According to r2SCAN+rVV10, ordered Mg0.25Cd0.75Te in Amm2 has a shear modulus of elasticity of 13 GPa and a Young's modulus of elasticity of 36 GPa. At the r²SCAN level, V6Si5 in Ibam shows a shear modulus of elasticity of 131 GPa and a Young's modulus of elasticity of 316 GPa. According to r²SCAN, ordered Mg0.5Hg0.5Te in I-42d has a shear modulus of elasticity of 14 GPa and a Young's modulus of elasticity of 36 GPa. According to r2SCAN+rVV10, Ca3WO6 in R-3 has a shear modulus of elasticity of 52 GPa and a Young's modulus of elasticity of 137 GPa. At the r²SCAN level, K2BeO2 in P21/c shows a shear modulus of elasticity of 14 GPa and a Young's modulus of elasticity of 36 GPa. According to r²SCAN, Zn4TeSe2S in I-42m has a shear modulus of elasticity of 30 GPa and a Young's modulus of elasticity of 78 GPa. According to r2SCAN+U, W4MoO12 in P1 has a shear modulus of elasticity of 97 GPa and a Young's modulus of elasticity of 244 GPa. According to r²SCAN, Th2S3-type Ti2O3 in Pnma has a shear modulus of elasticity of 162 GPa and a Young's modulus of elasticity of 403 GPa. In the lab, Ti2O3 (α-Al2O3 type, R-3c) shows a shear modulus of 94.51 GPa (296 K, Hill average of single-crystal constants, ultrasonic pulse).